Computed values

According to r2SCAN+U, Ra2UZrO6 in Fm-3m has an elastic shear modulus of 67 GPa and a Young modulus of 174 GPa.
According to r²SCAN, tetragonal Zr5Os4Cu intermetallic in P4/nmm has an elastic shear modulus of 86 GPa and a Young modulus of 224 GPa.
At the r2SCAN+rVV10 level, rhombohedral bismuth cobaltite in R-3 shows an elastic shear modulus of 34 GPa and a Young modulus of 84 GPa.
According to r2SCAN+rVV10, rhombohedral rubidium lanthanum oxide RbLaO2 in R-3m has an elastic shear modulus of 38 GPa and a Young modulus of 98 GPa.
According to r²SCAN, monoclinic NaB2F7 in C2/c has an elastic shear modulus of 5.4 GPa and a Young modulus of 14 GPa.
At the r²SCAN level, tetragonal titanium vanadium aluminum telluride Ti4VAlTe2 in I4/mcm shows an elastic shear modulus of 61 GPa and a Young modulus of 156 GPa.
At the GGA-PBE level, hexagonal scandium oxysulfide in P63/mmc shows an elastic shear modulus of 67.3 GPa and a Young modulus of 174 GPa.
At the r2SCAN+rVV10 level, tetragonal CuGaSiSe4 in I-4 shows an elastic shear modulus of 28 GPa and a Young modulus of 70 GPa.